DFT results

Si4Ge3C in P-43m by PBE → electronic DOS in a window of about ±0.4 eV centered on the Fermi energy 0.089 states/eV per atom